DFT results

compound, symmetry, case, observed, functional, remark, result
V3CP, Cmcm, temperature: 300, -, Boltzmann equation in r2SCAN, "without scattering by electrons; metallic, and in good metals electrons carry most of the heat; the lattice part leaves out scattering by electrons, so may be too high", "BTE-calculated mean phonon thermal conductivity κph at room temperature using the r²SCAN functional 14.56 W/m-K; lowest directional κL at room temperature (r2SCAN, phonon BTE) 8.44 W/m-K; ratio of κL in the most conductive direction to that in the least conductive at room temperature (Boltzmann transport, r²SCAN) 2.10"
FeB2, Pnma, temperature: 300, -, Boltzmann equation in r2SCAN, -, "BTE-calculated mean phonon thermal conductivity κph at room temperature using the r²SCAN functional 53.05 W/m-K; lowest directional κL at room temperature (r2SCAN, phonon BTE) 50.54 W/m-K; ratio of κL in the most conductive direction to that in the least conductive at room temperature (Boltzmann transport, r²SCAN) 1.13; ⟨Γ/ω⟩ (phonon BTE, r2SCAN, 300 K) 0.40 %; Wigner coherence term as a fraction of the total lattice thermal conductivity at room temperature (r2SCAN, Boltzmann transport) 0.00 %"
aluminum nitride (AlN), -, temperature: 300, thermal conductivity 250 W/(m K) (ceramic), Boltzmann equation in r2SCAN, -, "BTE-calculated mean phonon thermal conductivity κph at room temperature using the r²SCAN functional 330.60 W/m-K; lowest directional κL at room temperature (r2SCAN, phonon BTE) 308.54 W/m-K; ratio of κL in the most conductive direction to that in the least conductive at room temperature (Boltzmann transport, r²SCAN) 1.11; ⟨Γ/ω⟩ (phonon BTE, r2SCAN, 300 K) 0.19 %; Wigner coherence term as a fraction of the total lattice thermal conductivity at room temperature (r2SCAN, Boltzmann transport) 0.03 %"
Ta2AuAl3, P63/mmc, temperature: 300, -, Boltzmann equation in r2SCAN, "without scattering by electrons; metallic, and in good metals electrons carry most of the heat; the lattice part leaves out scattering by electrons, so may be too high", "BTE-calculated mean phonon thermal conductivity κph at room temperature using the r²SCAN functional 11.43 W/m-K; lowest directional κL at room temperature (r2SCAN, phonon BTE) 10.29 W/m-K; ratio of κL in the most conductive direction to that in the least conductive at room temperature (Boltzmann transport, r²SCAN) 1.33"